First-principles data

At the HSE06 on r2SCAN geometries level, a Ga atom (neighbours O at 1.81, 1.82 and 1.85 Å; nearest metal Ga at 3.12 Å; 1.74 Å from the defect) with the most spin in its sphere at an O vacancy (charge +1; the missing O was bonded to 2 Ga and 2 Zn; nearest metals Ga at 1.7 Å, Ga at 1.9 Å, Zn at 2.5 Å, Zn at 3.3 Å and Zn at 3.7 Å) in low-density non-crystalline InGaZnO₄ (mass density 5.24 g/cm³) (remark: a learned potential made the glass; this form is never the stable one in HSE06) shows a l = 0 component of the spin population in the atom's PAW augmentation sphere of 0.055 electrons, an α minus β p-electron population in the atom's PAW sphere of 0.082 electrons and a d-orbital spin population in the atom's PAW sphere of 0.014 electrons.